Computed values

| formula | symmetry | functional | remark | result |
|---|---|---|---|---|
| Mg2In2S2Se3 | P-3m1 | rVV10 | - | C13 17.41 GPa; C33 62.51 GPa; C44 10.24 GPa; Poisson's ratio from the Hill-averaged bulk and shear moduli 0.307 |
| rhombohedral YCuOS | No. 166 | DFT (PBEsol) | - | C13 77.06 GPa; C33 210.1 GPa; C44 53.67 GPa; Poisson's ratio from the Hill-averaged bulk and shear moduli 0.304; longitudinal sound speed in the polycrystalline material 5.999 km/s; transverse acoustic velocity vT in polycrystalline form 3.181 km/s |
| tetragonal Al₅As₄Sb | No. 82 | DFT (PBEsol) | - | C13 51.22 GPa; C33 101.3 GPa; C44 47.72 GPa; Poisson's ratio from the Hill-averaged bulk and shear moduli 0.270; Vickers hardness (empirical model) 5.556 GPa; longitudinal sound speed in the polycrystalline material 5.520 km/s |
| hexagonal KCdP | No. 194 | DFT (PBEsol) | - | C13 10.44 GPa; C33 32.42 GPa; C44 14.62 GPa; Poisson's ratio from the Hill-averaged bulk and shear moduli 0.231; longitudinal sound speed in the polycrystalline material 4.080 km/s; transverse acoustic velocity vT in polycrystalline form 2.413 km/s |
| YFI2 | P63/mmc | DFT-LDA | - | C13 11.81 GPa; C33 36.98 GPa; C44 9.68 GPa; Poisson's ratio from the Hill-averaged bulk and shear moduli 0.276 |
| trigonal Cs₂PbF₆ | No. 164 | DFT-LDA | - | C13 25.91 GPa; C33 43.10 GPa; C44 18.98 GPa; Poisson's ratio from the Hill-averaged bulk and shear moduli 0.309; longitudinal sound speed in the polycrystalline material 2.989 km/s; transverse acoustic velocity vT in polycrystalline form 1.571 km/s |
| rhombohedral Ga₄B₃P₇ | No. 160 | DFT (PBEsol) | - | C13 50.01 GPa; C33 263.3 GPa; C44 65.94 GPa; Poisson's ratio from the Hill-averaged bulk and shear moduli 0.222; Vickers hardness (empirical model) 10.99 GPa; longitudinal sound speed in the polycrystalline material 7.272 km/s |
| rhombohedral MgLu₂IrO₆ | No. 148 | DFT (PBEsol) | - | C13 79.57 GPa; C33 118.4 GPa; C44 45.27 GPa; largest on-site spin moment 0.393 μ_B; Poisson's ratio from the Hill-averaged bulk and shear moduli 0.312; longitudinal sound speed in the polycrystalline material 4.479 km/s |
| tetragonal Fe₃SnAl₂ | No. 123 | DFT (PBEsol) | - | C13 136.1 GPa; C33 294.4 GPa; C44 124.9 GPa; largest on-site spin moment 0.748 μ_B; Poisson's ratio from the Hill-averaged bulk and shear moduli 0.265; longitudinal sound speed in the polycrystalline material 6.549 km/s |
| Hf2ZrCu | P4/mmm | DFT (PBEsol) | - | C13 99.90 GPa; C33 159.2 GPa; C44 65.01 GPa; direction-averaged Drude plasma frequency 3.497 eV; bare in-plane plasma frequency ωp,ab 3.838 eV; unscreened plasma frequency along c 2.686 eV |
| Rh2PtIn | P4/mmm | DFT (PBEsol) | - | C13 199.8 GPa; C33 278.4 GPa; C44 127.7 GPa; direction-averaged Drude plasma frequency 5.585 eV; bare in-plane plasma frequency ωp,ab 5.439 eV; unscreened plasma frequency along c 5.865 eV |
| trigonal NaLiTa₂S₄ | No. 164 | DFT (PBEsol) | - | C13 43.38 GPa; C33 143.7 GPa; C44 49.28 GPa; Poisson's ratio from the Hill-averaged bulk and shear moduli 0.227; longitudinal sound speed in the polycrystalline material 5.079 km/s; transverse acoustic velocity vT in polycrystalline form 3.018 km/s |
| rhombohedral Mg₄ZnS₃Se₂ | No. 160 | DFT (PBEsol) | - | C13 37.34 GPa; C33 94.50 GPa; C44 15.16 GPa; Poisson's ratio from the Hill-averaged bulk and shear moduli 0.351; longitudinal sound speed in the polycrystalline material 5.225 km/s; transverse acoustic velocity vT in polycrystalline form 2.504 km/s |
| tetragonal Ru₂AlP | No. 123 | DFT (PBEsol) | - | C13 136.6 GPa; C33 435.1 GPa; C44 86.49 GPa; direction-averaged Drude plasma frequency 5.486 eV; bare in-plane plasma frequency ωp,ab 5.917 eV; unscreened plasma frequency along c 4.503 eV |
| trigonal NiTiAl₂ | No. 156 | DFT (PBEsol) | - | C13 74.83 GPa; C33 245.4 GPa; C44 28.95 GPa; direction-averaged Drude plasma frequency 2.539 eV; bare in-plane plasma frequency ωp,ab 2.330 eV; unscreened plasma frequency along c 2.912 eV |
| rhombohedral MgCd₂Zn₂Se₅ | No. 160 | DFT (PBEsol) | - | C13 37.10 GPa; C33 98.12 GPa; C44 14.90 GPa; Poisson's ratio from the Hill-averaged bulk and shear moduli 0.348; longitudinal sound speed in the polycrystalline material 3.946 km/s; transverse acoustic velocity vT in polycrystalline form 1.903 km/s |
| tetragonal Sr₃AsIBr₂ | No. 123 | DFT (PBEsol) | - | C13 8.65 GPa; C33 81.58 GPa; C44 12.85 GPa; Poisson's ratio from the Hill-averaged bulk and shear moduli 0.247; longitudinal sound speed in the polycrystalline material 3.661 km/s; transverse acoustic velocity vT in polycrystalline form 2.123 km/s |
| InSbCl6 | P312 | vdW-DF-cx | - | C13 2.41 GPa; C33 13.84 GPa; C44 2.96 GPa; Poisson's ratio from the Hill-averaged bulk and shear moduli 0.298 |
| ZnTi2Mo | P4/mmm | DFT (PBEsol) | - | C13 99.07 GPa; C33 197.5 GPa; C44 28.74 GPa; direction-averaged Drude plasma frequency 4.632 eV; bare in-plane plasma frequency ωp,ab 4.833 eV; (ρλ)_avg over directions 8.929 10⁻¹⁶ Ω m² |
| rhombohedral Hf₂BSe | No. 160 | DFT (PBEsol) | - | C13 84.48 GPa; C33 290.1 GPa; C44 119.8 GPa; direction-averaged Drude plasma frequency 3.669 eV; bare in-plane plasma frequency ωp,ab 4.175 eV; unscreened plasma frequency along c 2.348 eV |
| rhombohedral Ag₂MgSnCl₆ | No. 146 | hybrid DFT (HSE06) | - | C13 29.46 GPa; C33 42.86 GPa; C44 9.66 GPa; Poisson's ratio from the Hill-averaged bulk and shear moduli 0.386; longitudinal sound speed in the polycrystalline material 3.585 km/s; transverse acoustic velocity vT in polycrystalline form 1.545 km/s |
| tetragonal Zr₂TiNi | No. 99 | DFT (PBEsol) | - | C13 106.2 GPa; C33 147.7 GPa; C44 52.75 GPa; direction-averaged Drude plasma frequency 3.644 eV; bare in-plane plasma frequency ωp,ab 3.822 eV; unscreened plasma frequency along c 3.261 eV |
| trigonal Mn₂Co | No. 164 | DFT (PBEsol) | doubtful | C13 101.8 GPa; C33 363.6 GPa; C44 91.51 GPa; largest on-site spin moment 2.659 μ_B; Poisson's ratio from the Hill-averaged bulk and shear moduli 0.274; longitudinal sound speed in the polycrystalline material 6.234 km/s |
| CsLiZnTe2 | I-4m2 | DFT (PBEsol) | - | C13 13.90 GPa; C33 32.72 GPa; C44 14.95 GPa; Poisson's ratio from the Hill-averaged bulk and shear moduli 0.233; longitudinal sound speed in the polycrystalline material 2.896 km/s; transverse acoustic velocity vT in polycrystalline form 1.709 km/s |